Computed values

Task: estimate the PBEsol result for CdCu4Zr (F-43m, No. 216) (lattice parameters set to ZrCu4Zn values).
Answer: Poisson's ratio (Hill average) 0.305, longitudinal speed of sound in a polycrystal 5.593 km/s, transverse speed of sound in a polycrystal 2.964 km/s and elastic Debye temperature 415.8 K

Task: estimate the r2SCAN+rVV10 result for C18H19F2FeN6O3S2 (Cc, No. 9).
Answer: Poisson's ratio (Hill average) 0.338

Task: estimate the PBEsol result for Ta7Ru (Im-3m).
Answer: Poisson's ratio (Hill average) 0.389, longitudinal speed of sound in a polycrystal 4.172 km/s, transverse speed of sound in a polycrystal 1.778 km/s and elastic Debye temperature 232.7 K

Q: What does PBEsol give for InCaBr6 (Fm-3m, No. 225)?
A: The Poisson's ratio (Hill average) is 0.375.

When Co2Zr (Fd-3m) is measured, the Debye temperature is 420 K (from elastic constants).
Task: estimate the r2SCAN result for cubic Laves phase Co2Zr.
Answer: Poisson's ratio (Hill average) 0.301, longitudinal speed of sound in a polycrystal 6.109 km/s, transverse speed of sound in a polycrystal 3.260 km/s and elastic Debye temperature 457.3 K

Task: estimate the PBEsol result for NiCu (Pmma, No. 51) (lattice parameters set to CuPt values).
Answer: Poisson's ratio (Hill average) 0.277, longitudinal speed of sound in a polycrystal 3.553 km/s, transverse speed of sound in a polycrystal 1.972 km/s and elastic Debye temperature 276.4 K

Q: What does PBEsol give for ZnIr2Ge (Fm-3m)?
A: The Poisson's ratio (Hill average) is 0.407, the longitudinal speed of sound in a polycrystal is 4.427 km/s, the transverse speed of sound in a polycrystal is 1.750 km/s and the elastic Debye temperature is 246.6 K.

Task: estimate the r2SCAN result for cubic Laves phase Ni2Ca.
Answer: Poisson's ratio (Hill average) 0.310, longitudinal speed of sound in a polycrystal 5.275 km/s, transverse speed of sound in a polycrystal 2.769 km/s and elastic Debye temperature 373.8 K

In the lab, CsCl (CsCl structure, Pm-3m) shows a Debye temperature of 168 K (from elastic constants, near 0 K). In the lab, CsCl (CsCl type, Pm-3m) shows a longitudinal speed of sound of 2.82 km/s (286 K, Hill average from single-crystal constants, ultrasonic pulse) and a transverse speed of sound of 1.594 km/s (286 K, Hill average from single-crystal constants, ultrasonic pulse). In the lab, CsCl (cubic, Pm-3m) shows a Poisson's ratio of 0.27 (293 K, polycrystal average from single-crystal data).
Task: estimate the PBEsol result for rock-salt CsCl.
Answer: Poisson's ratio (Hill average) 0.304, longitudinal speed of sound in a polycrystal 2.645 km/s, transverse speed of sound in a polycrystal 1.404 km/s and elastic Debye temperature 135.4 K

Task: estimate the PBEsol result for Mg2Pd6B (Fm-3m, No. 225).
Answer: Poisson's ratio (Hill average) 0.339, longitudinal speed of sound in a polycrystal 5.122 km/s, transverse speed of sound in a polycrystal 2.528 km/s and elastic Debye temperature 348.3 K

Q: What does HSE06 give for BiTi (P213, No. 198)?
A: The Poisson's ratio (Hill average) is 0.323, the longitudinal speed of sound in a polycrystal is 3.912 km/s, the transverse speed of sound in a polycrystal is 2.002 km/s and the elastic Debye temperature is 241.6 K.

Experiment gives LaB6 (Pm-3m) a Poisson's ratio of 0.2 and a Debye temperature of 404 K (298 K, from elastic constants, derived from measured elastic constants).
Task: estimate the PBEsol result for LaB6 (Pm-3m, No. 221).
Answer: Poisson's ratio (Hill average) 0.205, longitudinal speed of sound in a polycrystal 8.627 km/s, transverse speed of sound in a polycrystal 5.257 km/s and elastic Debye temperature 800.7 K